DFT results

* In3Ga2AsSb4 (space group R3m): PET-OMAD-S (machine-learned potential) stiffness matrix element C44 19.49 GPa, VRH Poisson's ratio 0.287, empirically predicted hardness HV 3.365 GPa, longitudinal sound velocity vl (polycrystalline) 3.640 km s⁻¹, polycrystalline shear wave velocity 1.990 km s⁻¹, Debye temperature (elastic) 210.6 K